Task: estimate the r²SCAN+rVV10 result for the etch step (*O)SiF2(CH3) + HF(g) + NH3(g) → *OH + NH3(g) + SiF3(CH3)(g) (HF breaking the last Si-O back bond, with NH3 as the proton's relay) on α-cristobalite SiO2(101) surface with 4.9 single silanols/nm² (periodic slab with a lateral area of 1.63 nm²).
Answer: slab HOMO energy vs. vacuum before the reaction step -8.14 eV, slab LUMO energy vs. vacuum before the reaction step -1.44 eV, vacuum-aligned highest occupied level of the product slab, free of gaseous products -8.08 eV and vacuum-aligned lowest unoccupied level of the product slab, free of gaseous products -1.54 eV